Q: What does HSE give for a germanium–oxygen defect pair ($\mathrm{Ge_{Y}}$–$\mathrm{O_{i}}$) in cubic Y$_2$O$_3$ (charge 0, spin 1/2, on the Y site with 6 O at a mean 2.28 Å, about C1 symmetry, nucleus: Ge with 4 O at 1.75 to 1.81 Å, part of the defect, 3.83 Å from the atom with the most spin) (remark: this charge is never the stable one; the isotropic part lacks core polarization)?
A: The smallest-magnitude principal value of the ⁷³Ge hyperfine tensor is -13.4 MHz, the ⁷³Ge hyperfine principal value A$_2$ (ordered by magnitude) is -13.6 MHz and the ⁷³Ge principal hyperfine coupling constant (largest in magnitude) is -17.4 MHz.

Q: What does rev-vdW-DF2//r2SCAN+rVV10 give for CF2 adsorbed on Si(100)-(2×1), with one Br on each dimer atom (coverage 0.85 per nm², intact) (remark: not checked against measurements; at best metastable, as a reacted form is lower in r2SCAN+rVV10)?
A: The electronic adsorption energy ΔE$_{ads}$, exothermic negative is -0.13 eV.

Q: What does optB86b-vdW on r2SCAN geometries give for nickel at the vanadium position in VN in P$\bar{6}$m2 (rich limits set by the pure elements or spontaneous vacancies, ignoring other compounds) (remark: not checked against measurements)?
A: The Ni impurity formation energy in the V-rich limit, referenced to bulk Ni is 3.94 eV and the Ni impurity formation energy in the N-rich limit, referenced to bulk Ni is 1.20 eV.

Q: What does PW6B95-D3(BJ)//ωB97X-D3(BJ) give for the reactant complex of the gas-phase reaction Mo(MeCp)(CO)(NO) + SiF(OH)(OSiH3)2 → MoH(OSiF(OSiH3)2)(MeCp)(CO)(NO) (singlet; second reactant: a molecular model of a silanol beside a fluoride; surface modeled: silica) (remark: not checked against measurements)?
A: The H − H(separated reactants) at 298 K is -165.1 kJ mol⁻¹.

Q: What does GGA-PBEsol give for Mg/W co-doped orthorhombic Pbcn Hf$_{0.5}$Zr$_{0.5}$O$_2$ with 3.12% Mg and 3.12% W on the cation sites (stress-free, one quasi-random Hf15Zr15MgWO64 cell) (remark: not checked against measurements)?
A: The E − E_Pca2_1 is 65.2 meV per formula unit.

Task: estimate the HSE06 on r2SCAN geometries result for ordered Si-for-P substitution (1 per 8 P sites) in InP in F$\bar{4}$3m (neutral In8P7Si cell of symmetry F-43m, in shear on (111) along [11-2], other stresses relaxed) (remark: not checked against measurements; earlier instabilities weren't tested).
Answer: ideal shear strength (estimated at the r2SCAN peak strain) 5.01 GPa

Task: estimate the ωB97M-V//ωB97X-D3(BJ) result for the gas-phase dissociation MgCp(NHtBu) → Mg(NHtBu) + Cp (remark: not checked against measurements).
Answer: BDE at 0 K 3.68 eV

Task: estimate the rev-vdW-DF2 result for CH3CH2O adsorbed on Ru(0001) precovered with 2.9 CH2CHCH2 per nm² (1.02 nm² cell) (remark: this method missed its lab check on clean surfaces).
Answer: formation energy referenced to gas-phase CH$_4$, H$_2$O and H$_2$ 0.89 eV and adsorption energy penalty vs. the clean surface (positive = weaker binding) 0.19 eV

Task: estimate the r2SCAN+rVV10 result for the reaction Si-Si + HCl → Si-Cl + H-Si of one molecule with one Si-Si bond in amorphous Si$_{44}$O$_{66}$ cell representing SiOₓ at x = 1.5 (at one 2.37 Å bond picked as typical, with the attacked Si bonded to 3 O and 1 Si, and the leaving Si to 2 O and 2 Si at angles of 99°, 109° and 117° to the bond) (remark: not checked against measurements; the glass is a bond-switching model).
Answer: relative energy ΔE of the reactant complex (free gas + empty glass = 0) 0.80 eV

Task: estimate the HSE06 ΔSCF on r2SCAN+rVV10 geometries result for an N atom (in C8H25N4Sn; bonded to 2 C and Sn; one of 2 alike) of reacted Sn(NMe2)4 (turned into C8H25N4Sn (with H from the slab, on Hf and N)) on aminated monoclinic HfO$_2$(001) with 3.8 × 10¹⁴ cm⁻² bridging NH$_2$ and 3.8 × 10¹⁴ cm⁻² bridging OH (coverage 0.95 per nm²) (remark: its lab check passed, but had no case like this; the surface is metastable, as it has a lower form; other products may be lower).
Answer: N 1s BE (vs. E$_{vac}$ of the adsorbate-free surface, one-point calibration to experiment) 402.11 eV

Q: What does PBEsol (partly with r2SCAN force constants) + T-matrix and Boltzmann transport give for silicon at the aluminum position in AlSb (charge -1, Si relaxed off the site, like an interstitial beside a vacancy, no free-carrier scattering) (remark: the same calculation in r2SCAN missed its lab check on dopants that give free carriers; the defect's scattering is probably a little low; from a small supercell, whose images affect the defect strongly)?
A: The lattice thermal conductivity κ$_L$ (300 K, 1e17 defects/cm³) is 40.5 W m⁻¹ K⁻¹, the k$_L$ (300 K, defect conc. 1e18 cm⁻³) is 38.5 W m⁻¹ K⁻¹, the κ$_{ph}$ (T = 300 K, n$_{def}$ = 1 × 10¹⁹ cm⁻³) is 28.8 W m⁻¹ K⁻¹, the lattice thermal conductivity (LTC) with 1 × 10^20 defects/cm^3 at T = 300 K is 13.6 W m⁻¹ K⁻¹ and the lattice thermal conductivity κ$_L$ (300 K, 1e21 defects/cm³) is 5.25 W m⁻¹ K⁻¹.

Q: What does rev-vdW-DF2 give for gaseous In2(C8H18As)2(Et)4 (C8H18As has SMILES CC(C)(C)[As-]C(C)(C)C) (from the crystal with space group P2/c, 2 formula units per primitive cell)?
A: The lowest harmonic frequency is 26 cm⁻¹.

Task: estimate the G0W0@ωB97X-D3(BJ)//ωB97X-D3(BJ) result for gaseous Ga(acac)2 (name: bis(acetylacetonato)gallium) (remark: not checked against measurements).
Answer: electron binding energy of occupied level 37, numbered downward from the highest with degenerate levels taken together 21.7 eV, electron binding energy of occupied level 38, numbered downward from the highest with degenerate levels taken together 23.0 eV, electron binding energy of occupied level 39, numbered downward from the highest with degenerate levels taken together 23.5 eV, electron binding energy of occupied level 40, numbered downward from the highest with degenerate levels taken together 23.7 eV, electron binding energy of occupied level 41, numbered downward from the highest with degenerate levels taken together 23.9 eV and electron binding energy of occupied level 42, numbered downward from the highest with degenerate levels taken together 24.7 eV

Task: estimate the r²SCAN result for vacancy-mediated cadmium diffusion in RhAl in Pm$\bar{3}$m (on Al's site, paired with a vacancy of Al) (remark: this method missed its lab check).
Answer: activation energy of diffusion at a fixed vacancy concentration 2.26 eV

Task: estimate the binary-encounter-Bethe (BEB) theory on G0W0 levels//ωB97X-D3(BJ) result for gaseous Al(OMe) (name: methoxoaluminium) (remark: not checked against measurements).
Answer: total electron impact ionisation cross-section at 70 eV 8.32 Å², total electron impact ionisation cross-section at 100 eV 7.92 Å², total electron impact ionisation cross-section at 200 eV 6.14 Å², total electron impact ionisation cross-section at 500 eV 3.56 Å² and total electron impact ionisation cross-section at 1000 eV 2.14 Å²

Task: estimate the RPBE//rev-vdW-DF2 result for the reaction Ni(tmeda)Cl* + AlH(CH3)2Cl* → Ni(tmeda)(CH3)Cl* + AlH(CH3)Cl* on Al-terminated NiAl(100) (tmeda: tetramethylethylenediamine) (remark: this method puts whole depositions too far uphill; a bond is so stretched that an adsorbate may be little more than its pieces).
Answer: ΔE of reaction with adsorbates at infinite separation 0.37 eV

Q: What does transition-state theory on HSE06-D3(BJ)//r2SCAN+rVV10 give for the reaction O-BCl2* + H2 → O-BHCl* + HCl (co-reactant's ligand exchange; following O-H* + BCl3 → O-BCl2* + HCl; the grafted B is bonded to one O of the surface) on α-cristobalite SiO2(101) with 4.9 single silanols per nm² (1.63 nm² cell) (remark: r2SCAN+rVV10 missed its lab check on barriers)?
A: The log10 of the reaction rate per free site (s⁻¹) from the gas phase at 1 Torr and 100 °C is -17.0, the log10 of the reaction rate per free site (s⁻¹) from the gas phase at 1 Torr and 200 °C is -12.6, the log10 of the reaction rate per free site (s⁻¹) from the gas phase at 1 Torr and 300 °C is -9.8 and the log10 of the reaction rate per free site (s⁻¹) from the gas phase at 1 Torr and 400 °C is -7.7.

Task: estimate the TASK result for an O vacancy with 2 H atoms added near the interface between amorphous HfO$_2$ and monolayer WS$_2$ (1.1 Å into the amorphous HfO2 from interface 1) (remark: one site in one model; a metastable level in HSE06; the same calculation in HSE06 missed its lab check).
Answer: +1/0 transition energy above the valence-band top of single-layer WS$_2$ 0.95 eV

Q: What does ωB97M-V/C-PCM//B3LYP-D4 give for the aqueous reaction H3PO4 + Sc(OH)2(NHScF(OH)(H2O))(H2O) → ScF(OH)(OP(O)(OH)2)(H2O) + Sc(OH)2(NH2)(H2O) (undissociated molecules at 1 mol/L in pure water, no explicit solvent) (remark: checked against only a few measurements)?
A: The Δ$_r$G(25 °C) is -85.4 kJ mol⁻¹.

Task: estimate the RPBE//rev-vdW-DF2 result for the reaction Co(tmeda)Cl2* → Co(CH3N(CH2)CH2CH2N(CH3)CH3)Cl2* + H* on Si-terminated CoSi2(111) precovered with 6.1 Co per nm² (1.49 nm² cell, tmeda: tetramethylethylenediamine) (remark: an adsorbed state may be short-lived; the barrier may be too high, as the path starts above the reactants' lowest state).
Answer: E$_{TS}$ − E$_{IS}$, with the adsorbed reactant as initial state 1.41 eV

Task: estimate the r²SCAN result for Ni on the Sc site at the Σ3 (112)[1$\bar{1}$0] symmetric tilt GB in L1_2 Al$_3$Sc (0.61 solute atoms per nm²) (remark: not checked against measurements).
Answer: segregation energy at the most favourable site relative to the corresponding bulk Al$_3$Sc site, negative if bound -1.12 eV

Q: What does RPBE give for a carbon–rhenium defect pair ($\mathrm{C_{S}}$–$\mathrm{Re_{Mo}}$) in 2H-MoS$_2$ (2H polytype, at the measured lattice, charge 0, Cs symmetry)?
A: The C–Re bond length at the defect is 2.027 angstrom.

Task: estimate the rev-vdW-DF2 result for an ordered monolayer of the alcohol C4H10O (R-OH → RO* + H*, R = butyl, H* on a surface anion) on bare AlN(10-10) (3.24 molecules per nm², 1 per cell) (remark: this kind of calculation missed its lab check; such changes were mostly too negative).
Answer: work function shift relative to the uncoated surface, from the vacuum potential step in the absence of band bending -0.36 eV

Task: estimate the HSE result for a germanium–tantalum defect pair ($\mathrm{Ge_{Zr}}$–$\mathrm{Ta_{Zr}}$) in baddeleyite (ZrO$_2$) (charge 0, spin 1/2, about C1 symmetry, nucleus: Ta with 7 O at 1.96 to 2.25 Å, part of the defect, 3.89 Å from the atom with the most spin) (remark: transition-metal guests' couplings missed their lab check; this charge is never the stable one; the isotropic part lacks core polarization; in a test radical the isotropic part was over 25% off the all-electron value).
Answer: anisotropic hf constant b(¹⁸¹Ta) (defined by A∥ = a + 2b) 0.73 MHz

Task: estimate the rev-vdW-DF2 result for the reaction HI* + O* → OH* + I* on Mo(110) precovered with 10.7 O per nm² (1.12 nm² cell) (remark: not checked against measurements; the layer has a lower arrangement that the search missed).
Answer: ΔE of reaction with adsorbates at infinite separation -1.24 eV

Q: What does r2SCAN+rVV10 give for a perovskite BaTiO$_3$/BaZrO$_3$ (111) superlattice (2 and 2 cation planes in turn, stress-free, space group Cm) (remark: not checked against measurements)?
A: The effective coordination number (ECoN) of Ti is 5.8, the largest titanium shift from the ideal position is 0.09 angstrom, the mean zirconium–ligand distance is 2.091 angstrom, the shortest Zr–ligand distance is 2.055 angstrom, the effective coordination number (ECoN) of Zr is 6 and the largest zirconium shift from the ideal position is 0.07 angstrom.

Q: What does LAK ΔSCF on r2SCAN geometries give for a metal with a share of the trapped electrons at an O vacancy holding one H (charge -1; with two electrons trapped on metals) in amorphous ternary oxide containing indium and zinc in a mole ratio of 2 to 1 (remark: not checked against measurements; a learned potential made the glass; without the cell's charged background, about 0.2 eV higher per unit of positive charge; most sites may ionize in a larger cell; some sites aren't minima in HSE06; some sites include a lasting rearrangement of the glass; most sites are probably less stable than at charge +1)?
A: The mean Zn 2p core-level binding-energy shift over 5 Zn sites (relative to the Zn mean in the defect-free film) is -0.15 eV, the lower end of the range of Zn 2p binding-energy shifts ΔE$_b$ at 5 Zn sites (zero at the Zn mean of the film without defects) is -0.51 eV and the Zn 2p core-level shift (CLS) from the mean Zn 2p BE of the defect-free film, maximum across the 5 sites that are Zn is 0.26 eV.

Task: estimate the optB88-vdW//rev-vdW-DF2 result for SiH$_3$Cl on Si-terminated Mo$_3$Si(110) with 3.0 preadsorbed CO per nm² (1.35 nm² cell) (remark: the same calculation in rev-vdW-DF2 missed its lab check on clean surfaces).
Answer: adsorbate binding energy (negative = attractive) -1.39 eV and adsorption energy penalty vs. the clean surface (positive = weaker binding) 0.04 eV

Q: What does rev-vdW-DF2 give for NH$_2$N(ads) → NH$_2$(ads) + N(ads) on the Pt(111) surface (remark: not checked against measurements)?
A: The ΔE of reaction with adsorbates at infinite separation is -0.54 eV.

Task: estimate the r2SCAN+rVV10 result for Be-substituted Pbca Hf$_{0.5}$Zr$_{0.5}$O$_2$ (antipolar orthorhombic), Be/(all cations) = 3.12%, compensating O vacancy site fraction = 1.56% (clamped to the polar phase's (111) plane at +2% biaxial strain, in its own lowest orientation, one quasi-random Zr16Hf15BeO63 cell).
Answer: average AIM (Bader) charge of Be 1.76 e, average AIM (Bader) charge of Hf 2.73 e, average AIM (Bader) charge of Zr 2.69 e and average AIM (Bader) charge of O -1.36 e

Q: What does LAK on r2SCAN geometries give for an H atom (of a hydroxyl; nearest O at 0.971 and 2.42 Å; its O has Zn at 1.94 Å (which has 4 O), Zn at 2.04 Å (4 O), Zn at 2.14 Å (4 O)) at an O vacancy holding two H (charge +2; as one H on metal and a hydroxyl; the missing O was bonded to 1 Ga and 3 Zn; nearest metals Ga at 1.7 Å, Zn at 2.1 Å, Zn at 2.3 Å, Zn at 2.9 Å and Ga at 3.4 Å) in amorphous ternary oxide containing gallium and zinc in a mole ratio of 1 to 2 (remark: such values missed their lab check, which had only other elements; a learned potential made the glass)?
A: The ²H C_Q is 0.281 MHz and the electric field gradient asymmetry parameter is 0.06.

Task: estimate the PBE0-D3(BJ)//ωB97X-D3(BJ) result for the protolytic elimination of H$_2$ from SiHClI$_2$ + HCl to form SiCl$_2$I$_2$ in the gas phase (remark: the same calculation in ωB97M-V missed its lab check on activation energies).
Answer: enthalpic barrier at 298 K from infinitely separated reactants along the singlet reaction path 153.7 kJ mol⁻¹